DFT results

| Crystal | Method | Shortest bond from adsorbate N to surface Cu [Å] | C-C bond length within the adsorbate [Å] | Longest C-N bond length within the adsorbate [Å] |
|---|---|---|---|---|
| CH3C(CH3)NC(CH3)N_ads on copper (111) | rev-vdW-DF2 | 1.94 | 1.50 | 1.38 |